Computed values

Crystal, Symmetry, Functional, Result, experiment
Zn2(NH2)F3, Pmn2_1, r2SCAN meta-GGA, calculated density 3.73 g/cm³; formation energy with respect to competing phases 16 meV/atom; cohesive energy of the solid 3.50 eV atom⁻¹, -
BiPO4, I4_1/a, r2SCAN meta-GGA, calculated density 7.16 g/cm³; cohesive energy of the solid 4.88 eV atom⁻¹, BiPO4 (P21/m): density = 6.323 g/cm³
MoSi63, P-43m, r2SCAN meta-GGA, calculated density 2.39 g/cm³; formation energy with respect to competing phases 66 meV/atom; cohesive energy of the solid 4.64 eV atom⁻¹, -
TlV3S6, Cm, r2SCAN meta-GGA, calculated density 4.02 g/cm³; formation energy with respect to competing phases 17 meV/atom; cohesive energy of the solid 4.40 eV atom⁻¹; density of states at the Fermi energy 0.31 per eV per atom, -
MgTaCoOs, F-43m, r2SCAN meta-GGA, calculated density 12.95 g/cm³; cohesive energy of the solid 5.81 eV atom⁻¹; density of states at the Fermi energy 0.23 per eV per atom, -
Ca2DyTaO6, Pc, r2SCAN meta-GGA, calculated density 6.64 g/cm³; formation energy with respect to competing phases 13 meV/atom, -
BaZr16C12O8, R-3m, r2SCAN meta-GGA, calculated density 5.66 g/cm³; formation energy with respect to competing phases 67 meV/atom; cohesive energy of the solid 7.45 eV atom⁻¹; density of states at the Fermi energy 0.08 per eV per atom, -
SrBeI4, I41/amd, r2SCAN+rVV10, calculated density 4.29 g/cm³; formation energy with respect to competing phases 53 meV/atom; cohesive energy of the solid 3.19 eV atom⁻¹, -
Y3BiO6, R-3, r2SCAN meta-GGA, calculated density 6.11 g/cm³; formation energy with respect to competing phases 90 meV/atom; cohesive energy of the solid 6.31 eV atom⁻¹, -
Sm2HfN3, C2/c, r2SCAN meta-GGA, calculated density 10.04 g/cm³; formation energy with respect to competing phases 42 meV/atom; density of states at the Fermi energy 0.18 per eV per atom, -
Na9W3SbS16, P-4, r2SCAN meta-GGA, calculated density 3.08 g/cm³; formation energy with respect to competing phases 9 meV/atom; cohesive energy of the solid 3.84 eV atom⁻¹, -
Ca2PtSi, Cmcm, r2SCAN meta-GGA, calculated density 5.75 g/cm³; formation energy with respect to competing phases 66 meV/atom; cohesive energy of the solid 4.47 eV atom⁻¹; density of states at the Fermi energy 0.23 per eV per atom, -
Ba2PdH4, Pnma, r2SCAN+rVV10, calculated density 5.22 g/cm³; cohesive energy of the solid 3.20 eV atom⁻¹, -
Sr5Mn5O13, P4/m, r2SCAN+U, calculated density 5.40 g/cm³; formation energy with respect to competing phases 4 meV/atom, -
HfH2TeO6, Cm, r2SCAN+D4, calculated density 5.87 g/cm³, -
TiVSe4, P2/m, r2SCAN+rVV10, calculated density 5.42 g/cm³; formation energy with respect to competing phases 11 meV/atom; cohesive energy of the solid 4.51 eV atom⁻¹; density of states at the Fermi energy 0.29 per eV per atom, -
Sr6Mn2TiGe3O18, Cmmm, r2SCAN meta-GGA, calculated density 5.92 g/cm³; formation energy with respect to competing phases 46 meV/atom; cohesive energy of the solid 5.49 eV atom⁻¹, -
Co3Ir2Pt, P3m1, r2SCAN meta-GGA, calculated density 16.04 g/cm³; formation energy with respect to competing phases 93 meV/atom; cohesive energy of the solid 5.67 eV atom⁻¹; density of states at the Fermi energy 0.54 per eV per atom, -
Ga2CrTe4, P-3m1, r2SCAN+rVV10, calculated density 5.65 g/cm³; formation energy with respect to competing phases 43 meV/atom; cohesive energy of the solid 3.21 eV atom⁻¹; density of states at the Fermi energy 0.35 per eV per atom, -
Li2Cu8Sn3, P-3m1, r2SCAN+rVV10, calculated density 7.82 g/cm³; cohesive energy of the solid 3.65 eV atom⁻¹; density of states at the Fermi energy 0.259 per eV per atom, -
Li2SrMo6Se6S2, P1, r2SCAN+rVV10, calculated density 6.09 g/cm³; formation energy with respect to competing phases 16 meV/atom; cohesive energy of the solid 4.73 eV atom⁻¹, -
La2Pt, Pnnm, r2SCAN meta-GGA, calculated density 7.62 g/cm³; formation energy with respect to competing phases 96 meV/atom; cohesive energy of the solid 5.33 eV atom⁻¹; density of states at the Fermi energy 0.93 per eV per atom, -
Th2Tc2FeCoSi4, Ibam, r2SCAN meta-GGA, calculated density 8.74 g/cm³; formation energy with respect to competing phases 12 meV/atom; cohesive energy of the solid 5.91 eV atom⁻¹; density of states at the Fermi energy 0.59 per eV per atom, -
Sn14RuTe13, R-3, DFT (PBEsol), calculated density 6.89 g/cm³; formation energy with respect to competing phases 73 meV/atom; density of states at the Fermi energy 0.37 per eV per atom, -